DFT-PBEsol predicts that hexagonal Sc-Au-Ga compound ScAuGa (space group No. 194) has a lowest zone-center optical phonon frequency (negative if imaginary) of -31.80 cm^-1.
MACE-MPA-0 (machine-learned potential) predicts that tetragonal Sc-Co-Zn compound Sc3Co2Zn (space group No. 123) has a lowest zone-center optical phonon frequency (negative if imaginary) of 85.47 cm^-1.
DFT-PBEsol predicts that monoclinic Sn6SSe5 (space group No. 12) has a lowest zone-center optical phonon frequency (negative if imaginary) of 19.30 cm^-1.
DFT-PBEsol predicts that rhombohedral Nb3PdS6 (niobium palladium sulfide) (space group No. 148) has a lowest zone-center optical phonon frequency (negative if imaginary) of 49.47 cm^-1.
DFT-PBEsol predicts that hexagonal La-Rh-Ag-In compound La3RhAg2In3 (space group No. 189) has a lowest zone-center optical phonon frequency (negative if imaginary) of 50.80 cm^-1.
Stillinger-Weber (force field) gives CdZn3S2Te2 (space group P3m1) a lowest zone-center optical phonon frequency (negative if imaginary) of 49.28 cm^-1.
DFT-PBEsol gives orthorhombic Ta-Co-Al compound TaCo6Al5 (space group No. 65) a lowest zone-center optical phonon frequency (negative if imaginary) of 139.7 cm^-1.
MACE-MPA-0 (machine-learned potential) predicts that orthorhombic Ca-Zn compound Ca3Zn4 (space group No. 71) has a lowest zone-center optical phonon frequency (negative if imaginary) of 59.90 cm^-1.
DFT-PBEsol predicts that orthorhombic Ti2TaSi6 (titanium tantalum silicide) (space group No. 21) has a lowest zone-center optical phonon frequency (negative if imaginary) of 116.7 cm^-1.
DFT-PBEsol gives tetragonal Sr-Pd-Zn-Sn compound SrPdZnSn2 (space group No. 129) a lowest zone-center optical phonon frequency (negative if imaginary) of 18.44 cm^-1.
DFT-PBEsol gives rhombohedral Cd2In2O5 (cadmium indium oxide) (space group No. 160) a lowest zone-center optical phonon frequency (negative if imaginary) of 37.75 cm^-1.
SevenNet-l3i5 (machine-learned potential) predicts that orthorhombic Pb4SnTe5 (lead tin telluride) (space group No. 71) has a lowest zone-center optical phonon frequency (negative if imaginary) of -33.18 cm^-1.
DFT-PBEsol predicts that Ni5CuAl4 (space group P4/mmm) has a lowest zone-center optical phonon frequency (negative if imaginary) of 96.68 cm^-1.
DFT-PBEsol predicts that tetragonal Ta-Ni compound Ta8Ni (space group No. 139) has a lowest zone-center optical phonon frequency (negative if imaginary) of 85.58 cm^-1.
PET-OMat-S (machine-learned potential) predicts that monoclinic Sr-Rh-Bi compound SrRhBi (space group No. 11) has a lowest zone-center optical phonon frequency (negative if imaginary) of 37.48 cm^-1.
DFT-PBEsol gives La2RuIr3 (space group P63/mmc) a lowest zone-center optical phonon frequency (negative if imaginary) of 59.03 cm^-1.